DFT results

1. orthorhombic Ni1 Sc1 Zn2 (#63): r²SCAN (remark: metallic, and in good metals electrons carry most of the heat) bulk over shear modulus 3.40, longitudinal sound speed 4.84 km/s, transverse sound speed 2.22 km/s, mean sound speed 2.51 km/s, Debye temperature 302 K, minimum lattice thermal conductivity 0.85 W/(m K)
2. orthorhombic Ag3 Zn4 (#71): r²SCAN mean Bader charge (Ag) -0.30 e, mean Bader charge (Zn) 0.23 e
3. monoclinic Cs1 F3 Rb1 (#8): r²SCAN nearest neighbours (F–F) 1.94 Å, nearest neighbours (Rb–F) 2.78 Å, nearest neighbours (Cs–F) 2.89 Å
4. tetragonal Al2 Ba1 Mg2 (#139): r²SCAN elastic constant (C11) 78.9 GPa, elastic constant (C12) 12.3 GPa, elastic constant (C13) 26.4 GPa, elastic constant (C33) 65.7 GPa, elastic constant (C44) 33.6 GPa, elastic constant (C66) 26.9 GPa